compound; space group; system; method; remark; result
Pd3Al intermetallic; Pm-3m, #221; same cell size and shape as Pd3In; SCAN; -; "electronic DOS in a window of about ±0.2 eV centered on the Fermi energy 0.834 states/eV per atom; ⟨v_F⟩ 3.386 10⁵ m/s"
PtS (platinum sulfide); P42/m, #84; under biaxial strain of -0.75% in the (001) plane; HSE06; -; lowest zone-centre optic mode frequency (negative when imaginary) 86.00 1/cm
MoRu2Ni intermetallic; P-6m2, #187; -; r2SCAN; -; intrinsic resistivity at 300 K 29.4 μΩ cm
CdWS4; I41/a; -; HSE06; doubtful; "density 3.996 g/cm^3; unit cell dimension c 23.44 angstrom"
Cd2GeO4; I-42m, #121; -; AM05; -; lowest zone-centre optic mode frequency (negative when imaginary) 82.89 1/cm
Zr4NiCu intermetallic; Cmmm, #65; -; r2SCAN; -; volume 18.9 Å^3/atom
SiBiTe3; P-31m, #162; -; rVV10; -; volume 34.5 Å^3/atom
HgTe (mercury telluride); F-43m, #216; under biaxial strain of +1.5% in the (110) plane; PET-OMat-S (machine-learned potential); -; "strain energy 3.754 meV/atom; average in-plane stress (σ_xx + σ_yy)/2 (tensile > 0) 1.010 GPa"
TaMoW6; Cmmm; -; r2SCAN; -; intrinsic resistivity at 300 K 4.8 μΩ cm
Mn2FeZn intermetallic; P4/mmm, #123; -; PBEsol+DMFT; -; "largest long-lived d-shell local moment in the paramagnetic state 2.534 μ_B; maximum instantaneous local moment of a d shell 2.990 μ_B"
TaFeRu2 intermetallic; P4/mmm, #123; -; PBEsol+DMFT; -; "largest long-lived d-shell local moment in the paramagnetic state 1.331 μ_B; maximum instantaneous local moment of a d shell 2.129 μ_B; m*/m_band 2.245"
CaAuLi intermetallic; Imm2, #44; same cell size and shape as CaAuAg; r2SCAN; -; lowest zone-centre optic mode frequency (negative when imaginary) 47.25 1/cm
Cs2H2S; C2/c; -; LDA; -; volume 24.1 Å^3/atom
YScCSe; P-6m2, #187; -; HISS; -; lowest zone-centre optic mode frequency (negative when imaginary) 84.31 1/cm
VNi; Cmmm; -; vdW-DF2; -; "electronic DOS in a window of about ±0.2 eV centered on the Fermi energy 1.516 states/eV per atom; ⟨v_F⟩ 1.985 10⁵ m/s"
ZnMg3S3Se; R3m, #160; under biaxial strain of +1.5% in the (11-20) plane; PBEsol; -; "strain energy 3.108 meV/atom; average in-plane stress (σ_xx + σ_yy)/2 (tensile > 0) 1.478 GPa"
W2Ti2S7Se; P3m1, #156; under biaxial strain of -1.5% in the (0001) plane; rVV10; -; volume 19.0 Å^3/atom
Y3Cd2Ag intermetallic; P4/mmm, #123; -; PBEsol; -; "C33 87.66 GPa; C44 40.68 GPa; ħω_p (directional average) 3.540 eV; bare in-plane plasma frequency ω_p,ab 3.652 eV; Drude plasma frequency for light polarized along c 3.306 eV; (ρλ)_avg over directions 15.03 10⁻¹⁶ Ω m²"
Ca4AlGa3O10 (calcium aluminum gallium oxide); Fmm2, #42; -; SevenNet-l3i5 (machine-learned potential); -; volume 12.5 Å^3/atom
TiTa4; R-3m; -2.4% biaxial strain in the (0001) plane; PBEsol; -; "electronic DOS in a window of about ±0.2 eV centered on the Fermi energy 1.554 states/eV per atom; strain energy 19.36 meV/atom; average in-plane stress (σ_xx + σ_yy)/2 (tensile > 0) -7.059 GPa"
ScV3N4 (scandium vanadium nitride); Cmmm, #65; -; PET-OMat-S (machine-learned potential); -; E_form -1.24 eV atom⁻¹
YTiPO; P4/nmm, #129; -; HSE06; doubtful: it includes the strain energy of another functional's geometry; E_form -2.26 eV atom⁻¹
Ba2Nb2O7 (barium niobium oxide); C2/m, #12; pressure: 8 GPa; LDA; -; volume 14.0 Å^3/atom
SrCuAsF; P4/nmm, #129; applied [100]–[001] shear of +2.25%; HSE06; -; "electronic DOS in a window of about ±0.2 eV centered on the Fermi energy 0.297 states/eV per atom; strain energy 1.141 meV/atom; shear stress σ_s 0.890 GPa"
Cr2FeCo3Ga2C2; Fmmm, #69; -; PBEsol; -; "mixing enthalpy with respect to P4/mmm CrCo2GaC and P4/mmm CrFe2GaC 1.506 meV/atom; Poisson's ratio (Hill) 0.279; longitudinal sound speed in the polycrystalline material 6.737 km s⁻¹; polycrystalline transverse sound velocity 3.732 km s⁻¹; Debye temperature from elastic constants 563.8 K"
ZnPt5 intermetallic; C2/m, #12; -; HSE06; -; E_form -0.27 eV atom⁻¹
Ti2Ru4NiAl3 intermetallic; P4mm, #99; -; r2SCAN; -; E_form -0.78 eV atom⁻¹
Hf2Ge (hafnium germanide); I4/mcm, #140; -; PBEsol; -; electronic DOS in a window of about ±0.2 eV centered on the Fermi energy 0.407 states/eV per atom
ZnLa2VO6 (zinc lanthanum vanadium oxide); R-3, #148; -; PBEsol; -; magnetization M 0.10 Bohr magnetons per atom
BeO2; Pa-3; +2% biaxial strain in the (001) plane, other dimensions held; PBEsol; -; calculated direct band gap 4.169 eV
Fr2Rb2Ag4TeSe3; Cm, #8; -; r2SCAN; -; volume 33.0 Å^3/atom
VTaSi (vanadium tantalum silicide); P4/nmm, #129; -; optB88-vdW; -; E_form -0.13 eV atom⁻¹